CHNH2/IrAl(110) with mixed Al/Ir termination by rev-vdW-DF2 → shortest C–Ir bond length between adsorbate and surface 1.97 Å, C-H bond length of the adsorbed species 1.10 Å, C-N bond length of the adsorbed species 1.33 Å, maximum N-H bond length within the adsorbate 1.03 Å
SnO2 (P42/mnm) heavily doped with Bi to 1.7×10²¹ cm⁻³ (6.25% substitution of Sn), regularly spaced neutral dopants, constrained to the pristine r2SCAN cell, no SO coupling by LAK on r²SCAN geometries (remark: not checked against measurements; its carriers are neither clearly free nor bound) → calculated VBM-referenced mean energy of the in-gap impurity band (IB) for majority spin 1.45 eV, calculated lower edge of the spin-up (majority) impurity band in the bandgap relative to EV 0.97 eV, calculated E_top − E_VBM of the majority-spin in-gap impurity band 1.59 eV, degree of filling of the spin-majority impurity band in the forbidden gap 99 %, dopant (Bi) contribution to the spin-majority defect band in the gap 31 %, degree of localisation of the majority-spin in-gap impurity band on the atoms neighbouring Bi 49 %
clean Si(001)-2×1, strained by −3.0% in its plane, reaction BH3(g) → BH2* + H* (dissociative adsorption) at the two atoms of one dimer (bare Si and bare Si), 2.22 nm² cell by RPBE//r²SCAN+rVV10 (remark: not checked against measurements) → E_ads before reaction (negative = bound) -1.55 eV, reaction energy with the separated reactants as the zero of energy, to the product -1.52 eV
monoclinic hafnium(IV) oxide [P21/c], Ag_Hf, total magnetization (μB): 0 for q = +1, 1 for q = 0 by HSE06 (remark: one charge is never the lowest (negative U); one vibration describes it poorly; such values missed their lab check) → effective harmonic phonon energy of the q = +1 potential energy curve in the +1/0 configuration coordinate diagram 79 meV, Huang-Rhys parameter for charge state 0, from the relaxed geometry of charge state +1 48, effective harmonic phonon energy of the q = 0 potential energy curve in the +1/0 configuration coordinate diagram 28 meV
zincblende gallium monophosphide [F-43m], V_P-V_Ga associate, lowest formation energy configuration for each q by HSE06 (remark: not checked against measurements) → charge-state transition level (+/0) referenced to the VBM 0.38 eV, pressure coefficient of the (+1/0) charge transition level with respect to the valence band edge -23 meV/GPa, pressure coefficient of EC − ε(+1/0) 3 meV/GPa
CH3C(CH3)OH_ads on molybdenum (110) by optB88-vdW//rev-vdW-DF2 (remark: the same calculation in rev-vdW-DF2 missed its lab check) → formation energy relative to CH4(g), H2O(g) and H2(g) 1.55 eV
perovskite-structured BaTiO3, film orientation: (001), biaxial strain: -3%, SG: P4mm by r²SCAN+rVV10 (remark: not checked against measurements) → elastic strain energy relative to the stress-free state 59.9 meV per formula unit, mean biaxial stress (negative if compressive) -6.4 GPa
CH3CH(ads) → CH2CH(ads) + H(ads) on the Ru(0001) surface by harmonic transition-state theory on r²SCAN+rVV10//rev-vdW-DF2 (remark: the same calculation in rev-vdW-DF2 missed its lab check on barriers) → log10 of the forward rate coefficient in s⁻¹ at 200 °C 10.8, log10 of the forward rate coefficient in s⁻¹ at 300 °C 11.1, log10 of the forward rate coefficient in s⁻¹ at 400 °C 11.3, log10(k_rev/s⁻¹) at 300 °C, per site at unit coverages 7.3